Computed values

## MgHg6Te7 in R3m, +1.6% uniaxial strain along [0001], other dimensions held
PET-MAD-S 1.6+D3(BJ) (machine-learned potential) results
minimum optical phonon frequency ω_min at the Γ point (imaginary modes negative): 12.31 cm^-1

## In4AlSb5 in I-4m2, +0.75% shear strain between [110] and [001]
r²SCAN results
minimum optical phonon frequency ω_min at the Γ point (imaginary modes negative): 36.64 cm^-1